Calculated properties

Task: estimate the HSE06+D3(BJ)//r2SCAN+rVV10 result for one Ti atom adsorbed on the bare (0001) surface of α-Al2O3 (remark: the same calculation in r2SCAN+rVV10 missed its lab check on metal adatoms).
Answer: adatom binding energy relative to the free atom (negative = bound) -3.369 eV

Task: estimate the GGA-PBEsol result for an individual Ti atom on the (100) surface of Ag (remark: the same calculation in r2SCAN+rVV10 missed its lab check on metal adatoms).
Answer: adatom binding energy relative to the free atom (negative = bound) -3.411 eV

Q: What does HSE06+D3(BJ)//r2SCAN+rVV10 give for a single Mo adatom on monolayer WS2 under 1.5% of biaxial tension (remark: the same calculation in r2SCAN+rVV10 missed its lab check on metal adatoms; the adatom is metastable, as it's lower once it enters or rearranges the surface; functionals disagree on its spin)?
A: The adatom binding energy relative to the free atom (negative = bound) is -1.065 eV.

Q: What does rev-vdW-DF2 give for a lone Os ad-atom directly on InAs(110), with no layer in between (remark: the same calculation in r2SCAN+rVV10 missed its lab check on metal adatoms; a lower site may have been missed; the adatom is metastable, as it's lower once it enters or rearranges the surface)?
A: The adatom binding energy relative to the free atom (negative = bound) is -4.052 eV.

Task: estimate the HSE06+D3(BJ)//r2SCAN+rVV10 result for a single Rh adatom on monolayer 1T-PtSe2 (remark: the same calculation in r2SCAN+rVV10 missed its lab check on metal adatoms).
Answer: adatom binding energy relative to the free atom (negative = bound) -2.517 eV

Task: estimate the HSE06+D3(BJ)//r2SCAN+rVV10 result for a single H adatom on bare MgO(100) (remark: not checked against measurements).
Answer: adatom binding energy relative to the free atom (negative = bound) -0.528 eV

Q: What does RPBE give for a lone H ad-atom directly on ZrN(100), with no layer in between (remark: not checked against measurements; the program warned about an electronic state)?
A: The adatom binding energy relative to the free atom (negative = bound) is -2.406 eV.

Q: What does r2SCAN+rVV10 give for an individual P atom on the (100) surface of Au (remark: not checked against measurements)?
A: The adatom binding energy relative to the free atom (negative = bound) is -4.093 eV.

Task: estimate the GGA-PBEsol result for a single Al adatom on Mo(211) (remark: the same calculation in r2SCAN+rVV10 missed its lab check on metal adatoms).
Answer: adatom binding energy relative to the free atom (negative = bound) -4.867 eV

Task: estimate the r2SCAN+rVV10 result for an isolated Pb adatom on Cl-terminated Si(100)-(2×1) (one Cl per dimer atom) (remark: this method missed its lab check on metal adatoms; the adatom is metastable, as it's lower once it enters or rearranges the surface; may depend on the cell and k-mesh).
Answer: adatom binding energy relative to the free atom (negative = bound) -1.516 eV

Q: What does RPBE give for an individual N atom on the (110) surface of Al (remark: not checked against measurements)?
A: The adatom binding energy relative to the free atom (negative = bound) is -5.862 eV.

Q: What does r2SCAN+rVV10 give for an individual Sn atom on the (100) surface of Cu (remark: this method missed its lab check on metal adatoms)?
A: The adatom binding energy relative to the free atom (negative = bound) is -4.024 eV.